## Sr2MnReSi2 in P-4m2
r2SCAN results
remark: doubtful: the cell and its end members may not have kept one structure
mixing enthalpy with respect to P4/nmm SrMnSi and P4/nmm SrReSi: -61.46 meV atom⁻¹